Calculated properties

* infinite-layer CaCoO2 (space group No. 123), +1% [100] uniaxial strain: PET-OMat-S (machine-learned potential) total energy per atom referenced to zero strain 0.394 meV per atom, applied uniaxial stress (σ > 0 for tension) 0.981 GPa
* yttrium tantalum niobium oxide (Y2TaNbO8) (space group No. 5), (010) plane strained biaxially by +1.5%: MACE-MPA-0 (machine-learned potential) total energy per atom referenced to zero strain 5.360 meV per atom, ⟨σ∥⟩ (tension positive) 4.390 GPa
* Ge2BiSbTe5 (space group No. 8), (001) plane strained biaxially by -0.75%: PET-MAD-S 1.6 (machine-learned potential) total energy per atom referenced to zero strain 2.185 meV per atom, ⟨σ∥⟩ (tension positive) -0.587 GPa
* WMoS2Se2 (space group No. 156), biaxially strained by +2% in the (0001) plane, cell otherwise fixed: PET-OMat-S+D3(BJ) (machine-learned potential) total energy per atom referenced to zero strain 11.37 meV per atom, ⟨σ∥⟩ (tension positive) 4.728 GPa